DFT results

Q: What does HSE06 hybrid DFT give for Gd5Lu3O12 in R-3?
A: The calculated least direct gap is 5.19 eV and the calculated band gap with spin-orbit coupling is 5.10 eV.